{"compound": "KSbP2O8", "space_group": "#148", "method": "r2SCAN shifted to the HSE06 gap", "threshold energy for direct absorption of 1 per micrometer [eV]": 5.56, "calculated onset energy in excess of the band gap Eg [eV]": 0.34, "threshold energy for direct absorption of 10 per micrometer [eV]": 5.88, "α_dir(589 nm) [per μm]": 0.00, "ideal solar cell efficiency η (thickness L = 0.5 μm, direct absorption) [%]": 0.0}
{"compound": "W3Lu2O12", "space_group": "#15", "method": "r2SCAN meta-GGA", "mean Bader charge on lutetium atoms [e]": 2.32, "mean Bader charge on tungsten atoms [e]": 3.04, "mean Bader charge on oxygen atoms [e]": -1.15}
{"compound": "BaSr2Al9", "space_group": "R-3m", "method": "r2SCAN meta-GGA", "cell volume per atom [Å³/atom]": 22.6}
{"compound": "RhRu5Ta4", "space_group": "#12", "method": "r2SCAN meta-GGA", "density of states at the Fermi energy [per eV per atom]": 0.44}
{"compound": "SnInRh", "space_group": "#139", "method": "r2SCAN meta-GGA", "real part of the dielectric function at 633 nm": 0.80, "ε″(633 nm)": 14}
{"compound": "Ti4SiN2S", "space_group": "#187", "method": "r2SCAN meta-GGA", "number of electrons in occupied 3p states per S atom": 4.6, "centroid of the occupied S 3p PDOS (EF = 0) [eV]": -5.57}
{"compound": "ternary skutterudite Ge3Ir2S3", "space_group": "R-3", "method": "r2SCAN meta-GGA", "number of electrons in occupied 3p states per S atom": 4.4, "S 3p-band center vs. VBM (occupied states) [eV]": -4.58}
{"compound": "C5H6OS2", "space_group": "#14", "method": "r2SCAN with spin–orbit coupling", "spin splitting ΔEVB [meV]": 0.00, "spin-splitting parameter α of the valence band [eV Å]": 0.00, "spin splitting of the conduction band [meV]": 0.00, "conduction-band spin-splitting coefficient α [eV Å]": 0.00}
{"compound": "Ni5Ti4Sc", "space_group": "#123", "method": "r2SCAN meta-GGA", "d(log moment)/d(log volume)": 2.97, "bulk modulus under hydrostatic loading [GPa]": 150}
{"compound": "PuFr2O4", "space_group": "#139", "method": "r2SCAN meta-GGA", "mh (∥ ab) [m₀]": 3.1}
{"compound": "VSrCsI6", "space_group": "#5", "method": "HSE06 hybrid DFT", "calculated minimum direct energy gap [eV]": 2.12, "calculated electronic band gap Eg with SOC included [eV]": 1.88}
{"compound": "Hf2Ni2Cu", "space_group": "P4/mbm", "method": "r2SCAN meta-GGA", "formation energy from the elements [eV/atom]": -0.36}
{"compound": "Ga4CuIrSr2", "space_group": "#38", "method": "r2SCAN meta-GGA", "free-carrier plasma energy without interband screening [eV]": 3.93, "smallest principal Drude plasma energy ħω_p [eV]": 3.24, "lowest plasmon energy [eV]": 13.04, "−Re(ε)/Im(ε) at a wavelength of 633 nm": 0.67, "solar energy absorption of an opaque layer [%]": 40, "visible transmittance T_vis at a film thickness of 10 nm [%]": 42}
{"compound": "ordered Rb0.75Li0.25Pb", "space_group": "#63", "method": "r2SCAN meta-GGA", "number of electrons in occupied 4p states per Rb atom": 6.0, "Rb 4p-band center vs. VBM (occupied states) [eV]": -12.90, "number of electrons in occupied 6s states per Pb atom": 1.7, "Pb 6s-band center vs. VBM (occupied states) [eV]": -8.07, "number of electrons in occupied 6p states per Pb atom": 2.9, "Pb 6p-band center vs. VBM (occupied states) [eV]": -1.54}
{"compound": "In3CsBr8", "space_group": "#164", "method": "r2SCAN+rVV10 shifted to the HSE06 gap", "static refractive index n(0)": 1.78, "clamped-ion dielectric permittivity ε(∞)": 3.16, "refractive index n (λ = 589 nm)": 1.87, "static electronic birefringence": 0.074, "birefringence value (Δn) at λ = 589 nm": 0.107, "constringence": 10}
{"compound": "Au3K3Cl8", "space_group": "#15", "method": "r2SCAN+rVV10", "cell volume per atom [Å³/atom]": 26.3}
{"compound": "IrRh2Mn", "space_group": "#139", "method": "r2SCAN meta-GGA", "largest sphere-integrated spin magnetisation [μB]": 3.73}
{"compound": "ordered W0.375Mo0.625", "space_group": "#229", "method": "r2SCAN meta-GGA", "mean atoms-in-molecules (AIM) basin volume for W [Å^3]": 16.7, "mean atoms-in-molecules (AIM) basin volume for Mo [Å^3]": 15.2}
{"compound": "ordered V3W0.75Mo0.25", "space_group": "#123", "method": "r2SCAN meta-GGA", "formation energy from the elements [eV/atom]": -0.05}
{"compound": "TiCrNaS4", "space_group": "#8", "method": "r2SCAN meta-GGA", "cell volume per atom [Å³/atom]": 20.4}
{"compound": "InSb3", "space_group": "#38", "system": "121Sb Mössbauer spectrum", "method": "r2SCAN+rVV10", "mean isomer shift δ with respect to InSb [mm/s]": -1.90}
{"compound": "PdRhYCa", "space_group": "#99", "method": "r2SCAN meta-GGA", "CIE 1976 lightness": 80, "color coordinate a*": 2, "CIE b*": 14, "chroma C*": 15}
{"compound": "TiNbSe4", "space_group": "C2/m", "method": "r2SCAN+rVV10", "real part of the dielectric function at 633 nm": 1.2, "ε″(633 nm)": 7.0}
{"compound": "Mg3Cu2Zn", "space_group": "P4/mmm", "method": "r2SCAN meta-GGA", "cell volume per atom [Å³/atom]": 15.9}
{"compound": "LaY4S5", "space_group": "Immm", "method": "r2SCAN meta-GGA", "maximum ρλ over the transport axes [×10⁻¹⁶ Ω m²]": 14.2}
{"compound": "LaCa3Te4", "space_group": "#139", "method": "r2SCAN+rVV10", "real part of the dielectric function at 633 nm": 4.5, "ε″(633 nm)": 0.62}
{"compound": "NiCoSc2", "space_group": "#123", "method": "r2SCAN meta-GGA", "spectral reflectance R(λ) at 450 nm [%]": 44, "spectral reflectance R(λ) at 550 nm [%]": 42, "spectral reflectance R(λ) at 633 nm [%]": 42, "spectral reflectance R(λ) at 650 nm [%]": 43}
{"compound": "Eu2CdZn", "space_group": "P4/mmm", "method": "r2SCAN meta-GGA", "mean imaginary dielectric constant ε₂ due to interband transitions at wavelengths of 800 to 2500 nm": 35}
{"compound": "Zn3Mg6Ba2", "space_group": "#189", "method": "r2SCAN meta-GGA", "interband contribution to ε2 at 3 eV": 6.4, "interband contribution to ε2 at 5 eV": 2.0}
{"compound": "Ti2WB6", "space_group": "P6/mmm", "method": "r2SCAN meta-GGA", "elastic modulus c11 [GPa]": 671, "elastic modulus c12 [GPa]": 108, "elastic modulus c13 [GPa]": 152, "elastic modulus c33 [GPa]": 482, "elastic modulus c44 [GPa]": 248}
{"compound": "ordered CdSe0.5S0.5", "space_group": "#115", "method": "GW (G₀W₀@r2SCAN)", "calculated minimum direct energy gap [eV]": 2.02, "quasiparticle weight at the valence band maximum": 0.77, "quasiparticle weight at the conduction band minimum": 0.80, "calculated electronic band gap Eg with SOC included [eV]": 1.94, "calculated lowest direct bandgap including spin-orbit interaction [eV]": 1.94}
{"compound": "FeTl2Br2F2", "space_group": "#12", "method": "r2SCAN+U+rVV10", "CBM effective mass [m₀]": 0.47}